DFT results

formula	case	method	remark	result
hydroxylated α-Al2O3(0001), with 15.3 bridging OH per nm²	band of the skeletal bend at C bonded to three C and Ru (mixed with the C-C stretch of CH2 bonded to two C; rock of CH3 bonded to C; the higher in wavenumber of 2 such; one mode per cell) at the reacting site after the step O-H* + Ru(EtCp)2 → O-Ru(EtCp)* + EtCpH, 1.4 nm² cell	DFT (PBEsol)	such values missed their lab check in r2SCAN+rVV10; the product may have lower forms	harmonic wavenumber 614 cm-1
[Ta(C5H7O2)(OH)4](aq) + C5H8O2 ⇌ [TaO(C5H7O2)2(OH)](aq) + 2 H2O	ligand, in any protonation state: acetylacetonate	r2SCAN-D4/SMD//B3LYP-D4 with no outer waters	not checked against measurements, and ωB97M-V/SMD's mean absolute error on binding constants is 9.3 log units	log10 of the equilibrium constant at 25 °C 2.9
monoclinic HfO2(010) between TiN(001) electrodes with 7.5 more O per nm²	O atom (bonded to 1 Ti at 1.98 Å and 2 Hf at 2.12 Å; 2.4 Å from the defect's centre; 1.9 Å into the monoclinic HfO2(010) from the electrode's outer plane) at an O vacancy (4.1 Å into the monoclinic HfO2(010) from the electrode's outer plane) in a stack	LAK ΔSCF on r2SCAN geometries	atoms' shifts narrowly missed their lab check; one small model of the interface; includes a wider rearrangement of the stack; atoms move off their sites; the defect has rebonded away from its first site; a lower structure may be missing; the oxide's binding energies are probably too high	core-level O 1s binding energy (from the Fermi level, calibrated to one measured line) 530.48 eV
ScF3(100) (5-fold-coordinated site)	ligand transfer F* + Al(CH3)3 → CH3* + AlF(CH3)2, which hands CH3 to a top Sc atom (originally bonded to 5 F), lateral cell area of 1.62 nm²	r2SCAN+rVV10	-	length of the new C-Sc bond in the product 2.53 Å
SiH3I adsorbate on Mo5Si3(110), Si-terminated	-	RPBE//rev-vdW-DF2	the same calculation in rev-vdW-DF2 missed its lab check on binding energies; some starts fell apart, so it may be short-lived	harmonic free energy of adsorption at 10 Pa (200 °C) 0.69 eV; harmonic free energy of adsorption at 10 Pa (300 °C) 0.95 eV; harmonic free energy of adsorption at 10 Pa (400 °C) 1.20 eV
adsorbed CH3CHNH on Pt(111)	-	rev-vdW-DF2	-	shortest bond from adsorbate C to surface Pt 2.08 Å; shortest bond from adsorbate N to surface Pt 2.08 Å; longest C-H bond length within the adsorbate 1.11 Å; C-C bond length within the adsorbate 1.51 Å; C-N bond length within the adsorbate 1.46 Å; N-H bond length within the adsorbate 1.03 Å
the reaction CH3CH2OH* → CH2CH2OH* + H* on Mo(110) precovered with 5.3 I per nm²	1.12 nm² cell	rev-vdW-DF2	not checked against measurements; the layer rearranges into a higher form than its reference, and a lower one may exist	reaction energy (each species adsorbed separately) 0.15 eV
SiH3OCH(CH3)2 adsorbed on the (131) surface of C54-phase TiSi2 with mixed Si/Ti termination (lattice parameters a < b < c)	-	rev-vdW-DF2	some starts fell apart, so it may be short-lived	shortest bond from adsorbate O to surface Ti 1.98 Å; shortest bond from adsorbate Si to surface Ti 2.60 Å; shortest bond from adsorbate H to surface Ti 1.83 Å; C-C bond length within the adsorbate 1.52 Å; C-O bond length within the adsorbate 1.47 Å; O-Si bond length within the adsorbate 1.82 Å
CF2 on α-cristobalite SiO2(101) with 4.9 OCH3/nm²	0.61 intact molecules per nm²	rev-vdW-DF2//r2SCAN+rVV10	not checked against measurements; distant slab atoms move, so it may depend on the cell's size; at best metastable, as a reacted form is lower in r2SCAN+rVV10	adsorption energy (negative if bound) -0.16 eV
hydroxylated wurtzite ZnO(0001), with 5.6 bridging OH per nm²	C atom (bonded to 2 H, C and S) of intact adsorbed EtSH, coverage 0.92 per nm²	HSE06 ΔSCF on r2SCAN+rVV10 geometries	its lab check passed, but had no case like this; the slab has an unscreened polarization field; the slab's own field lowers the top's lines by roughly 0.2 eV against the substrate's; at best metastable, as a reacted form is lower; a bond of the surface opens	core-level C 1s binding energy (from the vacuum level of the adsorbate-free surface, calibrated to one measured line) 289.50 eV
amorphous In-Zn oxide (In:Zn = 1:2)	O atom (bonded to 1 In and 2 Zn at 1.94 to 2.10 Å), defect-free, quenched sample 6	HSE06 on r2SCAN geometries	such values missed their lab check; a learned potential made the glass	quadrupole coupling C_Q of ¹⁷O 3.74 MHz
first intermediate in the aqueous cleavage of the Ti-N bond of TiF3-NH2 (a cluster model of the oxidised surface of a nitride of Ti) by H3PO4	3 further explicit waters, etchant at 1 mol/L, a path on which the metal first binds the new group; at this point: with the bond whole and a new group other than water on the metal	ωB97M-V/SMD//B3LYP-D4	-	Ti-N Wiberg bond order (bond to the leaving group) 0.40; intrinsic atomic orbital charge on the central Ti 1.60 e; intrinsic atomic orbital charge on the leaving N -0.78 e